Calculated properties

According to r2SCAN, a neutral vacancy on the In sublattice in Cu<sub>2</sub>InAlO<sub>4</sub> in C2/m (32 atoms/cell) has a net spin moment of the cell of 3 μB and a largest spin moment on one atom of 0.346 μB.
At the r2SCAN+rVV10 level, a Pt dopant on a Ge site in α-quartz GeO<sub>2</sub> in P3<sub>1</sub>21 (1-in-9 replacement) shows a net spin moment of the cell of 2 μB and a largest spin moment on one atom of 0.955 μB.
According to AM05, Mg substituting for Ti in ramsdellite TiO2 in Pnma (1 in 8) has a net spin moment of the cell of 2 μB and a largest spin moment on one atom of 0.459 μB.
At the MGGAC level, an As dopant on a Be site in BeO in P4<sub>2</sub>/mnm (1-in-16 replacement) shows a net spin moment of the cell of 0.999 μB and a largest spin moment on one atom of 0.428 μB.
According to LDA, a neutral vacancy on the Sb sublattice (5-fold site) in a sheet of BiSb<sub>2</sub>GaSe<sub>6</sub> (20 atoms/cell) has a net spin moment of the cell of 1 μB and a largest spin moment on one atom of 0.237 μB.
At the r2SCAN level, a N dopant on an O site in SrLu<sub>2</sub>O<sub>4</sub> in I4<sub>1</sub>/amd (1-in-16 replacement) shows a net spin moment of the cell of 1 μB and a largest spin moment on one atom of 0.551 μB.
According to r2SCAN+D3(BJ), a N dopant on an O site (site 2 of 2) in LiC<sub>2</sub>HO<sub>2</sub> in P-1 (1-in-16 replacement) (remark: doubtful: the cell isn't fully relaxed) has a net spin moment of the cell of 1 μB and a largest spin moment on one atom of 0.471 μB.
According to PBEsol, a Ga dopant on a Zn site (site 3 of 3) in Zn<sub>3</sub>Mo<sub>2</sub>O<sub>9</sub> in P2<sub>1</sub>/m (1-in-6 replacement) has a net spin moment of the cell of 1 μB and a largest spin moment on one atom of 0.241 μB.